Simulation summary

With HSE06, we obtain for copper at an interstitial site adjacent to lutetium replacing hafnium in m-HfO2 (charge +1, spin 1/2, about C1 symmetry, nucleus: Lu with 7 O at 2.14 to 2.32 Å, part of the defect, 2.99 Å from the atom with the most spin) a local spin population from Voronoi analysis of -0.002 electrons and a d contribution to the site's PAW-sphere spin magnetisation of -0.002 electrons.